{"compound": "tetragonal Be2RuPt", "space_group": "P4/mmm", "system": "under an applied pressure of 6 GPa", "method": "DFT (PBEsol)", "lattice parameter a [Å]": 2.751, "cell length c [Å]": 5.573, "ρ [g/cc]": 12.37, "average distance from each atom to its closest neighbor [Å]": 2.379, "shortest bond length from Ru to its first coordination sphere [Å]": 2.365, "longest center-to-vertex distance in the Ru coordination polyhedron [Å]": 2.365}
{"compound": "tetragonal ThCu4Al8", "space_group": "I4/mmm", "method": "DFT (PBEsol)", "lattice parameter a [Å]": 8.832, "cell length c [Å]": 5.111, "ρ [g/cc]": 5.848, "average distance from each atom to its closest neighbor [Å]": 2.633}
{"compound": "monoclinic HfTi2VO8", "space_group": "P2", "system": "biaxial ε_∥ = -0.8%, (010) plane", "method": "DFT (PBEsol)", "lattice parameter a [Å]": 4.573, "unit-cell edge length b [Å]": 5.559, "cell length c [Å]": 4.917, "ρ [g/cc]": 6.023, "average distance from each atom to its closest neighbor [Å]": 1.872, "shortest bond length from Ti to its first coordination sphere [Å]": 1.855}
{"compound": "tetragonal SrTiO3", "space_group": "P4mm", "system": "under an applied pressure of 20 GPa", "measured": "SrTiO3 (perovskite, cubic, Pm-3m) at ambient pressure: density 5.116 g/cm³ (298 K, X-ray)", "method": "DFT (PBEsol)", "lattice parameter a [Å]": 3.782, "cell length c [Å]": 3.782, "ρ [g/cc]": 5.632, "average distance from each atom to its closest neighbor [Å]": 2.048, "shortest bond length from Sr to its first coordination sphere [Å]": 2.674, "longest center-to-vertex distance in the Sr coordination polyhedron [Å]": 2.674}